First-principles data

According to transition-state theory on RPBE, a single Mo adatom on Ta-substituted Cu(111) (Ta in 1/4 of the top layer) (remark: not checked against measurements; the adatom is metastable, as it's lower once it enters or rearranges the surface; the adatom is partly embedded, or the surface buckles under it; functionals disagree on its spin; the added element's arrangement is assumed; the prefactor is assumed, and may be tenfold off) has a hopping rate per path in the easiest direction at 25 °C of 5.7e+06 s⁻¹, a hopping rate per path in the easiest direction at 100 °C of 1.2e+08 s⁻¹, a hopping rate per path in the easiest direction at 250 °C of 4e+09 s⁻¹ and a hopping rate per path in the easiest direction at 400 °C of 3e+10 s⁻¹.

At the transition-state theory on RPBE with r²SCAN+rVV10's prefactor level, isolated Cu_ad on Mo(110) (biaxial tension, ε = 1.5%) (remark: not checked against measurements) shows a hopping rate per path in the easiest direction at 25 °C of 2.7e+08 s⁻¹, a hopping rate per path in the easiest direction at 100 °C of 1.4e+09 s⁻¹, a hopping rate per path in the easiest direction at 250 °C of 9.4e+09 s⁻¹ and a hopping rate per path in the easiest direction at 400 °C of 2.7e+10 s⁻¹.

At the transition-state theory on PBEsol with r²SCAN+rVV10's prefactor level, a lone copper adatom on a pseudomorphic Pt monolayer film on Ru(0001) (remark: not checked against measurements; the added element's arrangement is assumed; only a scale, as the barrier is under 3 kT) shows a hopping rate per path in the easiest direction at 400 °C of 2e+11 s⁻¹.

At the transition-state theory on r²SCAN+rVV10 level, a single Ag atom adsorbed on graphene (remark: this method missed its lab check on barriers; the prefactor is assumed, and may be tenfold off; only a scale, as the barrier is under 3 kT) shows a hopping rate per path in the easiest direction at 25 °C of 5.7e+12 s⁻¹, a hopping rate per path in the easiest direction at 100 °C of 7.3e+12 s⁻¹, a hopping rate per path in the easiest direction at 250 °C of 1e+13 s⁻¹ and a hopping rate per path in the easiest direction at 400 °C of 1.4e+13 s⁻¹.

At the transition-state theory on PBEsol with r²SCAN+rVV10's prefactor level, a single Mn adatom on W(110) (remark: the same calculation in r2SCAN+rVV10 missed its lab check on barriers) shows a hopping rate per path in the easiest direction at 25 °C of 220000 s⁻¹, a hopping rate per path in the easiest direction at 100 °C of 5.7e+06 s⁻¹, a hopping rate per path in the easiest direction at 250 °C of 2.4e+08 s⁻¹ and a hopping rate per path in the easiest direction at 400 °C of 1.9e+09 s⁻¹.

According to transition-state theory on r²SCAN+rVV10, a nitrogen adatom on platinum (111) (remark: this method missed its lab check on barriers; the program warned about an electronic state) has a hopping rate per path in the easiest direction at 25 °C of 0.019 s⁻¹, a hopping rate per path in the easiest direction at 100 °C of 17 s⁻¹, a hopping rate per path in the easiest direction at 250 °C of 41000 s⁻¹ and a hopping rate per path in the easiest direction at 400 °C of 3.1e+06 s⁻¹.

According to transition-state theory on rev-vdW-DF2 with r²SCAN+rVV10's prefactor, one adsorbed Sn atom on the bare (100) surface of TiN (remark: the same calculation in r2SCAN+rVV10 missed its lab check on barriers; the program warned about an electronic state) has a hopping rate per path in the easiest direction at 25 °C of 12 s⁻¹, a hopping rate per path in the easiest direction at 100 °C of 2100 s⁻¹, a hopping rate per path in the easiest direction at 250 °C of 730000 s⁻¹ and a hopping rate per path in the easiest direction at 400 °C of 1.9e+07 s⁻¹.

According to transition-state theory on PBEsol with r²SCAN+rVV10's prefactor, a single Cu adatom on one layer of pseudomorphic Pt on Ir(111) (remark: not checked against measurements; the added element's arrangement is assumed; only a scale, as the barrier is under 3 kT) has a hopping rate per path in the easiest direction at 400 °C of 1.3e+11 s⁻¹.

According to transition-state theory on HSE06//r²SCAN+rVV10 with r²SCAN+rVV10's prefactor, a single Ti_ad on bare, dimerized Si(100) (buckled, p(2×2)) (remark: the same calculation in r2SCAN+rVV10 missed its lab check on barriers; assumes that the spin changes freely along the path) has a hopping rate per path in the easiest direction at 25 °C of 0.00015 s⁻¹, a hopping rate per path in the easiest direction at 100 °C of 0.35 s⁻¹, a hopping rate per path in the easiest direction at 250 °C of 2500 s⁻¹ and a hopping rate per path in the easiest direction at 400 °C of 350000 s⁻¹.

According to transition-state theory on PBEsol, a ruthenium adatom on rhodium (110) (remark: the same calculation in r2SCAN+rVV10 missed its lab check on barriers; functionals disagree on its spin) has a hopping rate per path in the easiest direction at 25 °C of 990 s⁻¹, a hopping rate per path in the easiest direction at 100 °C of 68000 s⁻¹, a hopping rate per path in the easiest direction at 250 °C of 8.3e+06 s⁻¹ and a hopping rate per path in the easiest direction at 400 °C of 1.2e+08 s⁻¹.

At the transition-state theory on RPBE with r²SCAN+rVV10's prefactor level, a single Mo adatom on Ta(110) with Pb in a quarter of its top layer (remark: not checked against measurements; the adatom is metastable, as it's lower once it enters or rearranges the surface; the added element's arrangement is assumed) shows a hopping rate per path in the easiest direction at 25 °C of 3.7e-09 s⁻¹, a hopping rate per path in the easiest direction at 100 °C of 6.1e-05 s⁻¹, a hopping rate per path in the easiest direction at 250 °C of 3.9 s⁻¹ and a hopping rate per path in the easiest direction at 400 °C of 1800 s⁻¹.

According to transition-state theory on HSE06//r²SCAN+rVV10 with r²SCAN+rVV10's prefactor, a single fluorine atom supported on bare α-Al₂O₃(0001) (remark: the same calculation in r2SCAN+rVV10 missed its lab check on barriers) has a hopping rate per path in the easiest direction at 25 °C of 3.1e-22 s⁻¹, a hopping rate per path in the easiest direction at 100 °C of 2.6e-15 s⁻¹, a hopping rate per path in the easiest direction at 250 °C of 2e-07 s⁻¹ and a hopping rate per path in the easiest direction at 400 °C of 0.0049 s⁻¹.

According to transition-state theory on HSE06//r²SCAN+rVV10 with r²SCAN+rVV10's prefactor, one rhodium atom adsorbed on the bare (0001) face of β-phase Si₃N₄ (remark: the same calculation in r2SCAN+rVV10 missed its lab check on barriers; the surface is metastable, as it has a lower form) has a hopping rate per path in the easiest direction at 25 °C of 1.2e-20 s⁻¹, a hopping rate per path in the easiest direction at 100 °C of 4.5e-14 s⁻¹, a hopping rate per path in the easiest direction at 250 °C of 1.4e-06 s⁻¹ and a hopping rate per path in the easiest direction at 400 °C of 0.020 s⁻¹.

According to transition-state theory on RPBE, isolated Ir_ad on Co(0001) (biaxial tension, ε = 3%) (remark: not checked against measurements; only a scale, as the barrier is under 3 kT) has a hopping rate per path in the easiest direction at 400 °C of 1.4e+11 s⁻¹.

At the transition-state theory on PBEsol with r²SCAN+rVV10's prefactor level, one adsorbed F atom on the bare (101̄0) surface of AlN (remark: the same calculation in r2SCAN+rVV10 missed its lab check on barriers; the saddle is unconfirmed; the prefactor is assumed, and may be tenfold off) shows a hopping rate per path in the easiest direction at 25 °C of 3.7e+07 s⁻¹, a hopping rate per path in the easiest direction at 100 °C of 5.5e+08 s⁻¹, a hopping rate per path in the easiest direction at 250 °C of 1.2e+10 s⁻¹ and a hopping rate per path in the easiest direction at 400 °C of 6.9e+10 s⁻¹.